HSE06 run on Cs3LiSn4 in Cmc21 finished: computed least direct gap = 1.38 eV
PBE run on As1 Co1 Fe1 in P-62m finished: volume = 12 Å³/atom
r2SCAN run on Co3 Ga2 Sr1 in P6/mmm finished: volume = 16 Å³/atom
HSE06 run on As2 Ge5 Mg1 in P-4m2 finished: computed band gap = 0.0 eV
HSE06 run on F6 Rb3 Sc1 in Fm-3m finished: magnetic moment = 0.0 μB/atom
HSE06 run on ferroelectric RbH2PO4 in Fdd2 finished: computed least direct gap = 7.00 eV, density = 2.76 g/cm³, energy above competing phases = -20 meV/atom [expt.: RbH2PO4 (tetragonal, I-42d): density 2.8 g/cm³ (single crystal, 298 K)]
HSE06 run on In1 O19 Ta7 in P-6c2 finished: formation energy = -2.8 eV/atom
r²SCAN+U+rVV10 run on MnMo2O4 in I41/amd finished: largest atomic moment = 4.06 μB, magnetisation = 0.00 T, lead of parallel spins over the best other order = -144 meV per magnetic atom